Simulation summary

Crystal	Theory	Remark	Bond dissociation enthalpy at 298 K [kJ/mol]	Reaction entropy at 298 K and 1 bar [J/(mol K)]
the gas-phase reaction Ni(CO)3(PH3) → Ni(CO)2(PH3) + CO	PBE0-D3(BJ)	this method missed its lab check	122.0	164